[transition-state theory on PBEsol with r²SCAN+rVV10's prefactor] Co/Cu(100) (single adatom, 1.5% biaxial tensile strain) (remark: not checked against measurements; the prefactor is assumed, and may be tenfold off): surface exchange rate per path for the adatom at 25 °C = 59 s⁻¹, surface exchange rate per path for the adatom at 100 °C = 8700 s⁻¹, surface exchange rate per path for the adatom at 250 °C = 2.6e+06 s⁻¹, surface exchange rate per path for the adatom at 400 °C = 6.2e+07 s⁻¹
[transition-state theory on r²SCAN+rVV10 with RPBE's prefactor] single adsorbed Co atom on Co(0001) surface-alloyed with Ta to 25% of the top layer (remark: not checked against measurements; the added element's arrangement is assumed; the prefactor is assumed, and may be tenfold off): surface exchange rate per path for the adatom at 25 °C = 4.5e-07 s⁻¹, surface exchange rate per path for the adatom at 100 °C = 0.0028 s⁻¹, surface exchange rate per path for the adatom at 250 °C = 61 s⁻¹, surface exchange rate per path for the adatom at 400 °C = 15000 s⁻¹